cesium yttrium indium iodide Cs₂YInI₆ [P4/mmm, no. 123] by MACE-MPA-0 (machine-learned potential) -> bulk modulus B 10 GPa
montroydite (HgO) [Pnma, no. 62] by HSE06+D3(BJ) -> onset energy of strong light absorption (abs. coeff. 10/μm) 3.529 eV, reflectance at 589 nm 17.61 %, refractive index n (λ = 589 nm) 2.446, optical extinction coefficient at a wavelength of 589 nm 0.000, refractive index n (λ = 193 nm) 2.175, optical extinction coefficient at a wavelength of 193 nm 1.339; vs measured: refractive index = 2.37 (yellow)